Computed values

| Compound | Space group | Case | Functional | Remark | Result | measured |
|---|---|---|---|---|---|---|
| Mg2SnGeO6 | R3 | neutral Ge-on-Mg antisite (site 1 of 2), 40-atom cell | DFT-PBEsol | - | average outward breathing displacement of the defect's nearest neighbours 0.103 Å; maximum host-atom displacement 0.190 Å | - |
| ZnGeN2 | R3m | (11-20) surface, 8.1 Å film | BLYP | - | electron affinity χ 4.8 eV | - |
| ordered Ge0.5Sn0.25Si0.25O2 | P1 | neutral V(O) (site 7 of 8), 36-atom supercell, referenced to the pure elements | DFT-PBEsol | - | defect formation energy 3.4 eV | - |
| W3Ti5Si6Ge2 | Pmm2 | - | DFT-PBEsol | - | formation enthalpy -0.4 eV/atom | - |
| Zn2PI | R3m | 2D sheet, 1 monolayer | PBE+D3(BJ) | doubtful | electron affinity χ 3.3 eV | - |
| Ga3AlAs4 | P3m1 | (11-20) surface, 4.0 Å film | HSE06+D3(BJ) | - | theoretical E_g^dir 2.538 eV | Ga0.75Al0.25As (alloy, F-43m): band gap 1.81 eV (film, 300 K, direct, reflectivity) |
| NbMo2 intermetallic | Fmmm | (010)-oriented surface, t_film = 9.0 Å | DFT-PBE | doubtful: it includes the strain energy of another functional's geometry | surface energy σ 2.6 J/m² | - |
| magnesium cadmium oxide (Mg5CdO6) | C2/m | (100)-oriented surface, t_film = 4.6 Å | DFT (r2SCAN) | - | ionization potential (IP) 3.8 eV | - |